Computed values

crystal  system  method  remark  binding energy (positive if bound) relative to 2 separate atoms of interstitial H 4.6 Å into the amorphous Al2O3 (Fermi level at mid-gap of 4H-SiC) [eV]  binding energy (positive if bound) relative to 2 separate atoms of interstitial H 4.6 Å into the amorphous Al2O3 (Fermi level at the CBM of 4H-SiC) [eV]
O vacancy with added 2 H near the interface of Al₂O₃ on 4H-SiC(0001)  0.8 Å into the amorphous Al2O3 from interface 1, the Si face, (0001), of 4H-SiC against Al2O3  r²SCAN  one site in one model; includes a wider rearrangement of the stack; involves a charge that breaks a bond of the interface's own; not checked against measurements  -2.48  -5.21